DFT results

r²SCAN run on BaInSn4 in Immm finished: bulk modulus = 37 GPa
r²SCAN run on La2YNi2B2N3 in I4/mmm, tetragonal finished: bulk modulus = 158 GPa
r²SCAN run on Sr2Ca2Zn3Si5 in P-6m2, hexagonal finished: bulk modulus = 58 GPa
r²SCAN run on NbFeRhIr in I-4m2, tetragonal finished: bulk modulus = 244 GPa
r²SCAN run on VCrC in P21/c finished: bulk modulus = 199 GPa
r²SCAN run on ZrPt2Zn2 in P21/m, monoclinic finished: bulk modulus = 170 GPa
r²SCAN run on Ca5Al3 in I4/mcm, tetragonal finished: bulk modulus = 30 GPa
r2SCAN+rVV10 run on BaAuSbTe3 in P21/m, monoclinic finished: bulk modulus = 36 GPa
r²SCAN run on LaCu3Ga2 in Cmmm, orthorhombic finished: bulk modulus = 103 GPa
r²SCAN run on Ca2B2O5 in P21/c, monoclinic finished: bulk modulus = 92 GPa
r2SCAN+U run on SrCrSn(PO4)3 in R-3, rhombohedral finished: bulk modulus = 60 GPa
r²SCAN run on Li2CuSb in F-43m, cubic finished: bulk modulus = 57 GPa
r²SCAN run on VAlGe in P3212, trigonal finished: bulk modulus = 119 GPa
r²SCAN run on Y5Rh4Au in P4/mmm finished: bulk modulus = 111 GPa
r²SCAN run on CaPdPtGe2 in P4/nmm, tetragonal finished: bulk modulus = 111 GPa
r²SCAN run on Y4ZnIn in P4/mmm, tetragonal finished: bulk modulus = 53 GPa
r2SCAN+rVV10 run on Ba2ScInSe5 in Cmc21, orthorhombic finished: bulk modulus = 42 GPa
r²SCAN run on ZrPd2Al5 in I4/mmm, tetragonal finished: bulk modulus = 130 GPa
r²SCAN run on HoV6Sn6 in P6/mmm, hexagonal finished: bulk modulus = 129 GPa
r2SCAN+U run on PbCoHBP2O9 in P-1, triclinic finished: bulk modulus = 70 GPa
r2SCAN+U run on Sr3FeTiO7 in I4mm, tetragonal finished: bulk modulus = 146 GPa
r²SCAN run on Mg3V2O8 in R-3m, rhombohedral finished: bulk modulus = 126 GPa
r2SCAN+U run on Sr2NiHfO6 in Fm-3m, cubic finished: bulk modulus = 180 GPa
r²SCAN run on La3AgGeS7 in P63 finished: bulk modulus = 65 GPa
r2SCAN+U run on Na2CoGeO4 in Pmn21, orthorhombic finished: bulk modulus = 80 GPa
r²SCAN run on ScNb2Al4 in I4/mmm finished: bulk modulus = 124 GPa
r²SCAN run on Bi2O2S in Pnnm, orthorhombic finished: bulk modulus = 57 GPa
r²SCAN run on Zr2N2Te in P63/mmc, hexagonal finished: bulk modulus = 140 GPa
r²SCAN run on CaMgPdGe2 in I-4m2, tetragonal finished: bulk modulus = 78 GPa
r²SCAN run on LiO2 in Pbca, orthorhombic finished: bulk modulus = 44 GPa
r²SCAN run on ZrRuIrIn in F-43m finished: bulk modulus = 206 GPa
r²SCAN run on Sc3Mg3Pd2 in P-62m, hexagonal finished: bulk modulus = 74 GPa